With PBE, we obtain for Ta3NiAl2C [Fd-3m] a max. atomic spin moment m_s of 0.000 Bohr magnetons.

With PBEsol, we obtain for MoSe2 [Pa-3] a density ρ of 7.099 g/cm3, a mean nearest-neighbour (NN) spacing of 2.558 Å, an a-axis length of 6.193 Å and an average nearest-neighbor distance at the 6-coordinate Mo site of 2.558 Å. In experiments on MoSe2 (hexagonal, P63/mmc), the density is 6.9 g/cm³ (298 K).